Computed values

| crystal | symmetry | system | method | r2SCAN+U energy of the highest occupied 4f state [eV] | r2SCAN+U energy of the lowest unoccupied 4f state [eV] |
|---|---|---|---|---|---|
| TlTb4Te3 | P2/c | U: 5, valence: 3 | r2SCAN+U, with Tb³⁺ and U = 5 eV | -4.8 | 1.3 |
| pyrochlore gadolinium zirconate | - | U: 5, valence: 3 | r2SCAN+U, with Gd³⁺ and U = 5 eV | -5.3 | 6.6 |